Compound  Theory  Result
N2H4 + I → NH2NH + HI reaction with all species adsorbed on Mo(321)  rev-vdW-DF2  N-H distance in the transition state (breaking bond) 2.15 Å; H-I distance in the transition state (forming bond) 1.74 Å; magnitude of the transition state's imaginary frequency (rigid slab) 185 cm-1; net Bader charge on the adsorbate in the transition state -0.53 e; zero-point correction to the forward barrier -0.21 eV
rearrangement of Ti(NH)I* into Ti(HI)N* on the N/Ti termination of TiN(100)  rev-vdW-DF2  N-H distance in the transition state (breaking bond) 2.83 Å; I-H distance in the transition state (forming bond) 1.64 Å; magnitude of the transition state's imaginary frequency (rigid slab) 337 cm-1; net Bader charge on the adsorbate in the transition state -0.09 e; zero-point correction to the forward barrier -0.13 eV